Calculations on GaIr3La2 [R-3m] with r²SCAN yield a colour CIELAB (L*) of 78, a colour CIELAB (a*) of 3, a colour CIELAB (b*) of 0.00 and a colour CIELAB (C*) of 3. Calculations on NbW3S8 [Pmm2] with r2SCAN+rVV10 yield a colour CIELAB (L*) of 64, a colour CIELAB (a*) of 2, a colour CIELAB (b*) of -7 and a colour CIELAB (C*) of 7. With r2SCAN+rVV10, we obtain for Ta2CSe2 [R-3m] a colour CIELAB (L*) of 64, a colour CIELAB (a*) of 8, a colour CIELAB (b*) of 2 and a colour CIELAB (C*) of 9. Calculations on Cu3Rh3Se8 [R-3m] with r²SCAN yield a colour CIELAB (L*) of 72, a colour CIELAB (a*) of 0.00, a colour CIELAB (b*) of -6 and a colour CIELAB (C*) of 6. Calculations on Rh2ScY [P4/mmm] with r²SCAN yield a colour CIELAB (L*) of 72, a colour CIELAB (a*) of 6, a colour CIELAB (b*) of 19 and a colour CIELAB (C*) of 20. With r²SCAN, we obtain for Ga3RhNi2Hf3 [P-62m] a colour CIELAB (L*) of 77, a colour CIELAB (a*) of -2, a colour CIELAB (b*) of -3 and a colour CIELAB (C*) of 4. Calculations on Pa2KCs2O7 [I4/mmm] with r²SCAN yield a colour CIELAB (L*) of 33, a colour CIELAB (a*) of 2, a colour CIELAB (b*) of 0.00 and a colour CIELAB (C*) of 2. With r²SCAN, we obtain for ε-HfH2 [I4/mmm] a colour CIELAB (L*) of 76, a colour CIELAB (a*) of 0.00, a colour CIELAB (b*) of 3 and a colour CIELAB (C*) of 3.